First-principles data

WPtAg (P4/nmm), -1.2% biaxial strain in the (001) plane by DFT (r2SCAN) → out-of-plane strain ε⊥ for the (001) orientation 1.177 %
GaAl4N2P3 (I-4m2), -1.6% (001) biaxial strain by DFT (r2SCAN) → out-of-plane strain ε⊥ for the (001) orientation 1.879 %
MgLa2SiO6 (I4/m), -2.4% biaxial strain in the (001) plane by DFT (r2SCAN) → out-of-plane strain ε⊥ for the (001) orientation 1.845 %
ZrTiSi (I4/mmm), -1.2% biaxial strain in the (001) plane by DFT (r2SCAN) → out-of-plane strain ε⊥ for the (001) orientation 0.619 %
Ba2HfSe4 (I4/mmm), +0.5% biaxial strain in the (001) plane by hybrid DFT (HSE06) → out-of-plane strain ε⊥ for the (001) orientation -0.281 %
Li2ClI (I-42d), -1.5% (001) biaxial strain by DFT (r2SCAN) → out-of-plane strain ε⊥ for the (001) orientation 1.894 %
chalcopyrite GaAlN2, -2.25% (001) biaxial strain by DFT (r2SCAN) → out-of-plane strain ε⊥ for the (001) orientation 2.288 %
In4GaAs4Sb (I-4m2), +1.5% (001) biaxial strain by DFT (r2SCAN) → out-of-plane strain ε⊥ for the (001) orientation -1.576 %
SnGe6Si (I-4), +2% (001) biaxial strain by DFT (r2SCAN) → out-of-plane strain ε⊥ for the (001) orientation -1.482 %
Ag2AlBS4 (I-4), +1.5% (001) biaxial strain by DFT (r2SCAN) → out-of-plane strain ε⊥ for the (001) orientation -2.214 %
EuC2 (I4/mmm), +3% biaxial strain in the (001) plane by DFT (PBEsol) → out-of-plane strain ε⊥ for the (001) orientation 0.093 %
Li2MnSnSe4 (I-4), -3% (001) biaxial strain by hybrid DFT (HSE06) → out-of-plane strain ε⊥ for the (001) orientation 3.539 %
inverse Heusler Fe2CoSi, +1.5% (001) biaxial strain by DFT (r2SCAN) (remark: doubtful) → out-of-plane strain ε⊥ for the (001) orientation -1.568 %
ZnHgO2 (C2/c), -4.5% (001) biaxial strain by DFT (r2SCAN) (remark: doubtful: the result may have an error that comes from the set-up or the analysis) → out-of-plane strain ε⊥ for the (001) orientation 6.744 %
MgAlIn2 (I-4m2), -3% (001) biaxial strain by DFT (r2SCAN) → out-of-plane strain ε⊥ for the (001) orientation 4.936 %
Pb5S2Se3 (I4/mmm), +1.5% (001) biaxial strain by hybrid DFT (HSE06) → out-of-plane strain ε⊥ for the (001) orientation -0.344 %
GaAl2N3 (I-4m2), -3% biaxial strain in the (001) plane by DFT (PBEsol) → out-of-plane strain ε⊥ for the (001) orientation 3.167 %
RbMgTlF4 (I4mm), +1.2% (001) biaxial strain by DFT (r2SCAN) → out-of-plane strain ε⊥ for the (001) orientation -0.960 %
TaNi (P4/nmm), +1.5% biaxial strain in the (001) plane by DFT (r2SCAN) → out-of-plane strain ε⊥ for the (001) orientation -1.485 %
Ta5Pd2 (I4/mmm), +2.4% (001) biaxial strain by DFT (r2SCAN) → out-of-plane strain ε⊥ for the (001) orientation -2.819 %
Nb4Mo (I4/m), +0.5% biaxial strain in the (001) plane by DFT (r2SCAN) → out-of-plane strain ε⊥ for the (001) orientation -0.533 %
SrNiRuGe2 (I-4m2), +3% (001) biaxial strain by DFT (r2SCAN) → out-of-plane strain ε⊥ for the (001) orientation -3.885 %
TiSiO4 (I-4), +2% (001) biaxial strain by DFT (PBEsol) → out-of-plane strain ε⊥ for the (001) orientation -3.043 %